When BaCaF4 in R-3m, rhombohedral is calculated with DFT-PBEsol, the wavenumber of the lowest-lying optical phonon at the Brillouin zone centre (negative if imaginary) is 93.31 1/cm, the average ε∞ is 2.388, the zero-frequency electronic refractive index (directional average) is 1.545 and the birefringence (ne − no) is 0.010.
We ran PET-OMat-S (machine-learned potential) on Ag2PbGeTe4 in Ama2, orthorhombic and found that its atomic volume is 32.6 Å^3/atom.